Computed values

DFT-LDA run on ordered LiBa₀.₅Ca₀.₅Sb₀.₂₅As₀.₇₅ (Cm, #8) (remark: doubtful: it includes the strain energy of another functional's geometry) finished: energy of mixing from Li2BaCaAs2 and Li2BaCaSb2 in the P-3m1 structure = 10.33 meV/atom